First-principles data

We ran B2GP-PLYP-D3(BJ)//ωB97X-D3(BJ) on the loss of H⁻ from AsHBr on gas-phase electron attachment to leave neutral AsBr (remark: not checked against measurements) and found that its 0 K thermochemical threshold energy is 2.15 eV. We ran PBE0-D3(BJ)//ωB97X-D3(BJ) on the BH(AsH3)⁻/BH2(AsH3) DEA channel (gas phase, H atom loss with anion rearrangement) (remark: not checked against measurements; the neutral has a lower form) and found that its 0 K thermochemical threshold energy is 0.48 eV. We ran B2GP-PLYP-D3(BJ)//ωB97X-D3(BJ) on the dissociative (e,2e) reaction of gas-phase SiH4 leading to neutral SiH3 and the H⁺ ion (remark: not checked against measurements) and found that its 0 K thermochemical threshold energy is 17.39 eV. When the gas-phase dissociative electron attachment e⁻ + LaCl2(OMe) → LaCl(OMe)⁻ + Cl is calculated with CCSD(T)//ωB97X-D3(BJ) (remark: not checked against measurements), the 0 K thermochemical threshold energy is 4.16 eV. When the gas-phase dissociative ionization e⁻ + InF3(py) → InF3⁺ + pyridine + 2 e⁻ (py: pyridine) is calculated with B2GP-PLYP-D3(BJ)//ωB97X-D3(BJ) (remark: not checked against measurements), the 0 K thermochemical threshold energy is 14.83 eV. We ran r²SCAN-D4//ωB97X-D3(BJ) on the formation of the RuCl2Br⁺/Cl⁻ ion pair in electron collisions with free RuCl3Br molecules (remark: not checked against measurements; a ground state's spin is unsure) and found that its 0 K thermochemical threshold energy is 8.15 eV. We ran r²SCAN-D4//ωB97X-D3(BJ) on the gas-phase dissociative ionization e⁻ + AlMe(CF3) → Al(CF3)⁺ + CH3 + 2 e⁻ (remark: not checked against measurements) and found that its 0 K thermochemical threshold energy is 10.40 eV. We ran r²SCAN-D4//ωB97X-D3(BJ) on the electron-attachment-induced fragmentation of vapor-phase IrF2Cl2 into IrFCl2⁻ and neutral F (remark: not checked against measurements) and found that its 0 K thermochemical threshold energy is 0.81 eV. We ran PBE0-D3(BJ)//ωB97X-D3(BJ) on dissociative electron capture by AsS yielding As⁻ + S in the gas phase (remark: not checked against measurements) and found that its 0 K thermochemical threshold energy is 3.21 eV. We ran ωB97M-V//ωB97X-D3(BJ) on the gas-phase dissociative electron attachment e⁻ + TiCl3(StBu) → TiCl3 + StBu⁻ (remark: not checked against measurements; far from the other functionals) and found that its 0 K thermochemical threshold energy is 0.45 eV. We ran B2GP-PLYP-D3(BJ)//ωB97X-D3(BJ) on the gas-phase ion-pair formation e⁻ + c-C4H6F2 → C4H5F2⁺ (SMILES FC1(F)[CH]CC1) (rearranged) + H⁻ + e⁻ (parent molecule: 1,1-difluorocyclobutane) (remark: not checked against measurements) and found that its 0 K thermochemical threshold energy is 10.77 eV. When the gas-phase dissociative ionization e⁻ + MoCp2Br → MoCp2 + Br⁺ + 2 e⁻ is calculated with r²SCAN-D4//ωB97X-D3(BJ) (remark: not checked against measurements), the 0 K thermochemical threshold energy is 14.84 eV. We ran B2GP-PLYP-D3(BJ)//ωB97X-D3(BJ) on the capture of a free electron by vapor-phase Pt(PF3)3 with dissociation to Pt(PF3)2⁻ + PF3 (remark: not checked against measurements) and found that its 0 K thermochemical threshold energy is 0.34 eV. We ran PBE0-D3(BJ)//ωB97X-D3(BJ) on the gas-phase ion-pair formation e⁻ + SiCl3(NEt2) → SiCl2(NEt2)⁺ + Cl⁻ + e⁻ (remark: not checked against measurements) and found that its 0 K thermochemical threshold energy is 7.69 eV. We ran B2GP-PLYP-D3(BJ)//ωB97X-D3(BJ) on the formation of the B(AsH3)⁺/Cl⁻ ion pair in electron collisions with free BCl(AsH3) molecules (remark: not checked against measurements; the neutral has a lower form) and found that its 0 K thermochemical threshold energy is 8.21 eV. We ran PBE0-D3(BJ)//ωB97X-D3(BJ) on dissociative electron ionisation of an isolated CrOBr molecule into CrBr⁺, atomic oxygen and 2 outgoing electrons (remark: not checked against measurements) and found that its 0 K thermochemical threshold energy is 12.85 eV. When the gas-phase dissociative ionization e⁻ + tmeda → CH3NCH2CH2N(CH3)2⁺ (rearranged) + CH3 + 2 e⁻ (parent molecule: tetramethylethylenediamine) is calculated with CCSD(T)//ωB97X-D3(BJ), the 0 K thermochemical threshold energy is 8.05 eV. When the gas-phase ion-pair formation e⁻ + RhCp(py) → RhCp⁻ + pyridine⁺ + e⁻ (py: pyridine) is calculated with r²SCAN-D4//ωB97X-D3(BJ) (remark: not checked against measurements), the 0 K thermochemical threshold energy is 10.32 eV. We ran B2GP-PLYP-D3(BJ)//ωB97X-D3(BJ) on the gas-phase dissociative ionization e⁻ + TeMe(vinyl) → TeMe⁺ + C2H3 + 2 e⁻ (remark: not checked against measurements) and found that its 0 K thermochemical threshold energy is 10.93 eV. We ran r²SCAN-D4//ωB97X-D3(BJ) on the gas-phase dissociative electron attachment e⁻ + BMe2(SMe) → BMe2⁻ + SMe (remark: not checked against measurements) and found that its 0 K thermochemical threshold energy is 4.50 eV. When the process e⁻ + In(NH2) → In⁻ + NH2 (DEA, gas phase) is calculated with PBE0-D3(BJ)//ωB97X-D3(BJ) (remark: not checked against measurements; an atom's spin-orbit lowering may be too small), the 0 K thermochemical threshold energy is 2.57 eV. When electron-impact ion-pair formation from gas-phase Mo(C4H6)(CO)4 producing Mo(C4H6)(CO)3⁻ and CO⁺ (ligand: butadiene) is calculated with PBE0-D3(BJ)//ωB97X-D3(BJ) (remark: not checked against measurements), the 0 K thermochemical threshold energy is 13.69 eV. We ran B2GP-PLYP-D3(BJ)//ωB97X-D3(BJ) on the gas-phase dissociative ionization e⁻ + HfCpH2 → HfCpH⁺ + H + 2 e⁻ (remark: not checked against measurements) and found that its 0 K thermochemical threshold energy is 9.23 eV. When the dissociative (e,2e) reaction of gas-phase SiCl2I leading to neutral SiClI and the Cl⁺ ion is calculated with B2GP-PLYP-D3(BJ)//ωB97X-D3(BJ) (remark: not checked against measurements), the 0 K thermochemical threshold energy is 15.79 eV.